DFT results

An O atom (bonded to 1 Ga and 2 Zn; to 2 Ga and 1 Zn without the defect; 3.50 Å from the defect) at an O vacancy holding one H (charge +1; as H on metal; the missing O was bonded to 2 In, 1 Ga and 1 Zn; nearest metals Ga at 1.8 Å, In at 2.2 Å, In at 2.6 Å, Zn at 3.6 Å and Zn at 3.7 Å) in amorphous InGaZnO4 of low density (5.53 g/cm³) was studied in DFT-r2SCAN (remark: such values missed their lab check; a learned potential made the glass; includes a lasting rearrangement of the glass), where its electric quadrupole coupling constant C_Q of the O-17 nucleus equals 4.04 MHz and its EFG tensor asymmetry equals 0.39.